DFT results

compound & space group & theory & result \\
\hline
CaGa$_{2}$O$_{4}$ & Cmcm & r2SCAN & crystal density 5.58 g cm⁻³; E$_{hull}$ (compound itself excluded from the hull) 53 meV/atom; cohesive energy 5.14 eV per atom \\
SrNi$_{2}$Ge$_{2}$ & I4/mmm & r2SCAN & crystal density 6.52 g cm⁻³; E$_{hull}$ (compound itself excluded from the hull) -22 meV/atom; cohesive energy 4.29 eV per atom; Fermi-level density of states 0.59 per eV per atom \\